DFT results

| compound | symmetry | case | method | remark | result |
|---|---|---|---|---|---|
| ordered Mg0.5Hg0.5Se | Pna2_1, orthorhombic | - | HSE06 | - | a-axis lattice constant 7.442 Å; unit-cell edge length b 8.555 Å; lattice parameter c 7.003 Å; density 5.703 g/cc; ⟨d_NN⟩ 2.601 Å; minimum interatomic distance 2.576 Å |
| Cu8Sb | - | (110) surface slab, around 11 angstroms thick, outermost copper swapped out for manganese | HSE06 | - | magnetic moment per atom 1.43 μB per atom |
| SnGe4S2Se3 | R3m | (11-20) surface, 3.9 Å film | r²SCAN | - | ionization potential (IP) 5.12 eV |
| CmO2 | Fm-3m | Ta substituting for Cm, 1 in 8 | r²SCAN | - | net spin magnetization integrated over the cell 43 μ_B; maximum spin magnetic moment on a single atom 6.139 μ_B |
| (111) In2Y6C surface | Fm-3m, cubic | 5.6 Å slab | HISS | doubtful: it includes the strain energy of another functional's geometry | surface formation energy 1.07 J m-2 |
| PbTiO4 | I4_1md, tetragonal | neutral point defect V_Ti, 24 atoms per supercell | r²SCAN | - | average outward relaxation of the first-neighbor shell around the defect 0.230 Å; largest displacement magnitude among host-lattice atoms 0.460 Å |
| AlScY2O6 | P2_1/c, monoclinic | - | WC | doubtful: it includes the strain energy of another functional's geometry | enthalpy of formation -3.64 eV per atom |
| Ga2ScLa | P4/mmm, tetragonal | - | HSEsol | - | DOS within ~0.4 eV of E_F 0.455 states/eV per atom |
| (11-20) Sc2N surface | P6_3mc, hexagonal | 9.6 Å slab | HSE06 | - | theoretical band gap E_g 0.00 eV |
| SnInNi2 | Pmm2, orthorhombic | neutral point defect V_Sn (site 2 of 3), 24 atoms per supercell | MS1 | - | DOS within ~0.4 eV of E_F 0.492 states/eV per atom |
| (010) Sc5SeS5 surface | P-1, triclinic | 16.4 Å slab | r²SCAN | - | ⟨d_NN⟩ 2.530 Å; separation of the film's two opposite outermost atomic planes 15.10 Å; minimum interatomic distance 2.418 Å |
| CdMgSeTe | Cc, monoclinic | - | PET-MAD-S 1.6 (machine-learned potential) | - | lowest zone-centre optic mode frequency (negative when imaginary) 47.27 cm^-1 |
| Hg2AgBS4 | Pmn2_1, orthorhombic | point defect Tl_Hg, on 1 of 8 sublattice sites | SCAN+rVV10 | - | net spin magnetization integrated over the cell 0.926 μ_B; maximum spin magnetic moment on a single atom 0.177 μ_B |
| (010) ordered Cd0.75Hg0.25O surface | Pmn2_1, orthorhombic | 12.7 Å slab | LDA | - | electron affinity 6.04 eV |
| TiTaNb2Co8 | P-4m2 | neutral Nb vacancy, 24-atom cell | r²SCAN | doubtful | average outward relaxation of the first-neighbor shell around the defect -0.059 Å; largest displacement magnitude among host-lattice atoms 0.288 Å |
| (11-20) ZnAg4Mg2Ba surface | R-3m, rhombohedral | 9.2 Å slab | PET-OMAD-S (machine-learned potential) | - | surface formation energy 0.70 J m-2 |
| Fe2UP2 | I4/mmm, tetragonal | point defect Co_Fe, on 1 of 10 sublattice sites | PBEsol | - | substitution energy 0.09 eV |
| Pd2Ag7 | P-31m | (0001) surface, 6.9 Å film | r²SCAN+SOC | doubtful | DOS within ~0.2 eV of E_F 0.444 states/eV per atom |
| K4ZnSb2 | R-3m | (11-20) surface, 14.8 Å film | PBEsol | - | surface formation energy 0.27 J m-2 |
| TiInTlF6 | Cm, monoclinic | - | PBEsol | - | enthalpy of formation -2.69 eV per atom |
| (110) Ca2NH surface | Fd-3m, cubic | 8.8 Å slab | HSE12s | - | theoretical band gap E_g 1.47 eV |
| ordered Hf0.5Zr0.5V2 | F-43m, cubic | neutral antisite vanadium on the Zr sublattice, 24 atoms per supercell | HSEsol | - | DOS within ~0.4 eV of E_F 1.512 states/eV per atom |
| TaNb3O8 | Immm | (001) surface, 7.0 Å film | r²SCAN | doubtful: the cell may not be fully relaxed | DOS within ~0.2 eV of E_F 0.580 states/eV per atom |
| IrZrBa | P4/nmm, tetragonal | - | optB88-vdW | - | DOS within ~0.2 eV of E_F 0.941 states/eV per atom |